reaction Ru(Me-amd)2(CO)2* + H* → Ru(Me-amd)(CO)2* + HMe-amd* on Ru(10-11), HMe-amd: N,N'-dimethylacetamidine, Me-amd: N,N'-dimethylacetamidinate | r2SCAN+rVV10//rev-vdW-DF2 (remark: this method puts whole depositions too far uphill) | ΔE_rxn (species adsorbed separately) -0.71 eV
*CH3NH2 → *CH2NH2 + *H over Mo(111) | r2SCAN+rVV10//rev-vdW-DF2 (remark: not checked against measurements) | ΔE_rxn (species adsorbed separately) -0.43 eV